{"formula": "tetragonal dysprosium niobate", "xc": "DFT-r2SCAN", "formation energy [eV/atom]": -3.5}
{"formula": "IrSnTa", "sg": "F-43m", "xc": "DFT-PBE", "formation energy [eV/atom]": -0.5}
{"formula": "O3SnW", "sg": "P-1", "xc": "r2SCAN+rVV10", "formation energy [eV/atom]": -1.8}
{"formula": "I2KTl", "sg": "I4/mmm", "xc": "DFT-r2SCAN", "formation energy [eV/atom]": -1.2}
{"formula": "MnFe2O4", "sg": "Pmn21", "xc": "r2SCAN+U", "formation energy [eV/atom]": -1.7, "experiment": "MnFe2O4 (spinel, Fd-3m): formation enthalpy = -292.8 kcal/mol (298 K, galvanic cell EMF)"}
{"formula": "Rh2HfGa", "sg": "Fm-3m", "xc": "DFT-r2SCAN", "formation energy [eV/atom]": -0.9}
{"formula": "orthorhombic thulium cobaltite", "xc": "DFT-PBE", "formation energy [eV/atom]": -2.3}
{"formula": "NiSiTe", "sg": "P21/c", "xc": "DFT-r2SCAN", "formation energy [eV/atom]": -0.2}
{"formula": "rutile FeF2", "sg": "P42/mnm", "xc": "DFT-r2SCAN", "formation energy [eV/atom]": -2.4, "experiment": "formation enthalpy = -711.3 kJ/mol (298 K)"}
{"formula": "AuI2Rb", "sg": "I4/mcm", "xc": "DFT-HSE06", "formation energy [eV/atom]": -0.9}
{"formula": "ReTc3", "sg": "P63/mmc", "xc": "DFT-r2SCAN", "formation energy [eV/atom]": 0.0}
{"formula": "Ba2BiBr5Sr2", "sg": "Immm", "xc": "r2SCAN+rVV10", "formation energy [eV/atom]": -2.1}
{"formula": "SiI2ClF5", "sg": "P1", "xc": "r2SCAN+D4", "formation energy [eV/atom]": -2.1}
{"formula": "Lu3ZnN", "sg": "Pm-3m", "xc": "DFT-r2SCAN", "formation energy [eV/atom]": -0.9}
{"formula": "LiIrAs", "sg": "Pnma", "case": "no spin", "xc": "DFT-r2SCAN", "formation energy [eV/atom]": -0.6}
{"formula": "GdPd2Si", "sg": "Pnma", "xc": "DFT-r2SCAN", "formation energy [eV/atom]": -1.0}